First-principles data

With transition-state theory on r2SCAN+rVV10, we obtain for the etch step (*O)3Si(CH3) + HF(g) + H2O(g) → (*O)3SiF + CH4(g) + H2O(g) (HF replacing CH3, with H2O as the proton's relay) on a-SiO₂ with Si-CH₃ species at an areal density of 4.1 nm⁻² (initial d(Si-O) = 1.61, 1.64, 1.66 Å and d(Si-C) = 1.84 Å at the reacting Si, 1.84 Å bond broken, cell area 1.45 nm²) (remark: this method missed its lab check on barriers; a lower path may exist; may include the release of crowding strain; one patch of a glass that a learned potential made; one site of one small amorphous model) a log10 of the rate constant of crossing the barrier in s⁻¹ (from the adsorbed state, 25 °C) of -28.8, a log10 of the rate constant of crossing the barrier in s⁻¹ (from the adsorbed state, 250 °C) of -11.5 and a log10 of the rate constant of crossing the barrier in s⁻¹ (from the adsorbed state, 600 °C) of -2.3.
With transition-state theory on HSE06-D3(BJ)//r2SCAN+rVV10, we obtain for the reaction Si3H8(g) + H* → Si2H5* + SiH4(g) (exchange with a surface group; the molecule's Si atom gives one of its own H atoms to the leaving group, and takes the surface's) at a surface Ge atom next to Si on H-covered Si(001)-2×1 (in-plane supercell area 2.36 nm²) (remark: not checked against measurements) a log10 of the rate constant of crossing the barrier in s⁻¹ (from the adsorbed state, 800 °C) of 4.6 and a log10 of the rate constant of crossing the barrier in s⁻¹ (from the adsorbed state, 1000 °C) of 6.0.
With transition-state theory on r2SCAN+rVV10, we obtain for the reaction H* + H* → H2(g) (recombinative desorption) at the two atoms of one dimer (Si-H and Si-H) on H-covered Si(001)-2×1, calculated in a cell of four dimers (in-plane supercell area 1.18 nm²) (remark: this method missed its lab check on barriers) a log10 of the rate constant of crossing the barrier in s⁻¹ (400 °C) of -6.2, a log10 of the rate constant of crossing the barrier in s⁻¹ (600 °C) of -1.7, a log10 of the rate constant of crossing the barrier in s⁻¹ (800 °C) of 1.1 and a log10 of the rate constant of crossing the barrier in s⁻¹ (1000 °C) of 3.1.